Calculations on gaseous Sn(Me-amd)2 (name: bis(N,N'-dimethylacetamidinato)tin) with G0W0@ωB97X-D3(BJ)//ωB97X-D3(BJ) yield a binding energy of occupied level 1 (counted from the highest, with levels of like energy grouped) of 7.3 eV.
Calculations on gaseous GeH4 (name: germane) with G0W0@ωB97X-D3(BJ)//ωB97X-D3(BJ) yield a binding energy of occupied level 1 (counted from the highest, with levels of like energy grouped) of 12.6 eV and a binding energy of occupied level 2 (counted from the highest, with levels of like energy grouped) of 19.0 eV.